| compound | case | theory | bond length from Rh to hydroxide [Å] | shortest bond length from Rh to water [Å] | longest bond length from Rh to water [Å] |
|---|---|---|---|---|---|
| aqueous species Rh(OH)(H2O)5²⁺ | octahedral, singlet | B3LYP-D4/C-PCM with no outer waters | 1.962 | 2.048 | 2.132 |